First-principles data

[r2SCAN] Σ5 (310)[001] symmetric tilt coincidence-site-lattice boundary in CsCl-type RhAl with Ru occupying the Al site, substituting for Al 1.9 Å from the boundary plane, one solute atom per 0.84 nm² (remark: not checked against measurements; a lower, rearranged form isn't counted): segregation energy from a substitutional site in bulk RhAl (negative if bound) = -0.53 eV